Calculated properties

| Compound | Space group | Case | Functional | Remark | Result |
|---|---|---|---|---|---|
| Pt₂Ni₃CuAl₆ | #38 | - | HSE06 | - | DOS within ~0.4 eV of EF 0.229 states/eV per atom |
| MgV₆P₄ | #187 | C incorporated on the P sublattice (C_P) (6-fold site), site fraction 1/12 | r2SCAN+SOC | - | DOS within ~0.4 eV of EF 0.749 states/eV per atom |
| delafossite PdCoO2 | R-3m | - | PBEsol | - | DOS within ~0.4 eV of EF 0.320 states/eV per atom |
| ordered Hf₀.₅Ti₁.₅AlC | #156 | neutral C interstitial (Cᵢ), 32-atom supercell | r2SCAN | - | DOS within ~0.4 eV of EF 0.395 states/eV per atom |
| MoSn₂ | #140 | neutral Mo-on-Sn antisite defect (Mo_Sn), 24-atom supercell | PBEsol | - | DOS within ~0.4 eV of EF 0.594 states/eV per atom |
| MgGa₂ | #139 | - | HSE06 | - | DOS within ~0.4 eV of EF 0.352 states/eV per atom |
| Mn₂ZnC | #194 | neutral Zn monovacancy (V_Zn), 32-atom supercell | HSE06 | - | DOS within ~0.4 eV of EF 0.306 states/eV per atom; spin polarisation near the Fermi level -10.25 %; cell spin magnetic moment 46.22 Bohr magnetons; maximum atom-resolved spin moment 3.100 Bohr magnetons |
| fluorite-type AuIn₂ | - | Bi incorporated on the In sublattice (Bi_In), site fraction 1/16 | MN15-L | - | DOS within ~0.4 eV of EF 0.334 states/eV per atom |
| rock-salt InSe | - | Ca incorporated on the In sublattice (Ca_In), site fraction 1/16 | PBEsol | - | DOS within ~0.4 eV of EF 0.417 states/eV per atom |
| LaYRh₄Si₄ | #123 | - | PBEsol | - | DOS within ~0.4 eV of EF 0.465 states/eV per atom |
| Sr2IrGa2 | C2/m | neutral Ga interstitial, 30-atom cell | rev-vdW-DF2 | - | DOS within ~0.4 eV of EF 0.645 states/eV per atom |
| TiW | R3 | neutral Ti vacancy (12-fold site), 32-atom cell | r2SCAN | doubtful: the average over energy may be far from the value at the Fermi level itself, and can even change the other way | DOS within ~0.4 eV of EF 0.952 states/eV per atom |
| Sr8PtBi5 | I-4 | neutral Sr interstitial, 28-atom cell | PBEsol | - | DOS within ~0.4 eV of EF 0.118 states/eV per atom |
| Ba₂ScTiO₆ | #225 | neutral H interstitial defect (Hᵢ), 30-atom supercell | optPBE-vdW | - | DOS within ~0.4 eV of EF 0.575 states/eV per atom; cell spin magnetic moment 0.000 Bohr magnetons; maximum atom-resolved spin moment 0.001 Bohr magnetons |
| Hf₂VPtN | #123 | neutral Pt monovacancy (v_Pt), 30-atom supercell | PBEsol | doubtful: two programs disagree under PBEsol | DOS within ~0.4 eV of EF 0.636 states/eV per atom; maximum atom-resolved spin moment 1.000 Bohr magnetons |
| Ti₃AlC₂ MAX phase | - | - | r2SCAN+rVV10 | - | DOS within ~0.4 eV of EF 0.295 states/eV per atom |